We ran hybrid DFT (HSE06) on a vacancy of Hf next to interstitial H in HfO2 [Pca21] (remark: v_Hf–H_i(-5) may not be converged) and found that its metastable transition level above valence band (-4/-5) is 4.12 eV and its metastable transition level below conduction band (-4/-5) is 1.97 eV.
When the sulfur–silicon complex (S_{O}–Si_{Ga}) in monoclinic gallium oxide is calculated with hybrid DFT (HSE06), the metastable transition level above valence band (+4/+3) is 0.36 eV, the metastable transition level below conduction band (+4/+3) is 3.82 eV, the metastable transition level above valence band (+3/+2) is 1.72 eV, the metastable transition level below conduction band (+3/+2) is 2.47 eV, the metastable transition level above valence band (+2/+1) is 0.65 eV and the metastable transition level below conduction band (+2/+1) is 3.53 eV.
We ran DFT (r2SCAN) on the carbon–germanium complex (C_{Si}–Ge_{Si}) in β-silicon nitride and found that its metastable transition level above valence band (-2/-3) is 4.73 eV.
We ran DFT (r2SCAN) on the carbon–germanium complex (C_{Al}–Ge_{Al}) in sapphire (alumina) (remark: C_Al–Ge_Al(-6) has rearranged away from the named sites; some electrons of C_Al–Ge_Al(-6) may be the host's own; C_Al–Ge_Al(-6) may not be converged) and found that its metastable transition level above valence band (-5/-6) is 6.52 eV.